At the the study of doping limits (r²SCAN, against HSE06's band edges) level, Nd2PdO4 (Cmce) shows an n-type doping limit (E_CBM − E_F) of -0.43 eV and a p-type doping limit above the VBM of 0.65 eV.
According to r2SCAN, RuRh2 (I4/mmm) has an E_f of 0.00 eV atom⁻¹.
According to r²SCAN+U, Ni5O8 (R-3m) has a total magnetic moment per atom of 0.00 μB per atom.
According to r2SCAN, LuHfRu2 (Fm-3m) has a bulk modulus B_0 of 175 GPa.
At the r2SCAN level, a (100) slab of Ba2PbO3 (P-1) shows a surface energy σ of 0.25 J/m2.
According to r2SCAN, the (10-10) surface of LaMgCu2 (P63/mmc) has a work function Φ of 3.24 eV.
At the r2SCAN level, the point defect Li_{i} in NbIrGe (Pnma) shows an interstitial lithium binding energy of -2.75 eV, a single-Li insertion potential of -2.75 V, a relaxation volume of one Li interstitial of 10.6 Å³ and a net spin moment change of the simulation cell after inserting one lithium atom of 0.00 Bohr magnetons.
According to r2SCAN, Sn as a dilute alloying solute in TiNb2C3 (C2/m) has a ΔH_sol(Sn on C site) of 7.07 eV, a ΔH_sol(Sn on C site) at saturation of 7.07 eV and a Sn_C defect relaxation volume ΔV_rel of 19.0 Å³.